Calculated properties

## reduced-density amorphous InGaZnO4 (ρ = 5.53 g cm⁻³), O atom (bonded to 1 In, 1 Ga and 1 Zn; 3.83 Å from the defect) at interstitial H (charge -1; as a hydroxyl; nearest metals Ga at 2.3 Å, Ga at 2.4 Å, Ga at 3.0 Å, Ga at 3.0 Å and Ga at 3.1 Å)
HSE06 on r²SCAN geometries results
remark: such values missed their lab check; a learned potential made the glass; metals trap two of the electrons, and in HSE06 such forms are almost never as stable as charge +1; includes a lasting rearrangement of the glass
nuclear quadrupole coupling constant C_Q of ¹⁷O: -5.10 MHz

## In-Ga-Zn oxide (amorphous, 4:2:3 metal atomic ratio), O atom (bonded to 1 Ga and 2 Zn; to 1 In, 1 Ga and 2 Zn without the defect; 3.01 Å from the defect) at an O vacancy (charge +2; the missing O was bonded to 1 In, 2 Ga and 1 Zn; nearest metals In at 2.2 Å, Ga at 2.2 Å, Ga at 2.4 Å, Zn at 3.1 Å and Ga at 3.2 Å)
r2SCAN results
remark: such values missed their lab check; a learned potential made the glass; the structure isn't a minimum in HSE06
nuclear quadrupole coupling constant C_Q of ¹⁷O: 3.71 MHz
quadrupolar asymmetry: 0.72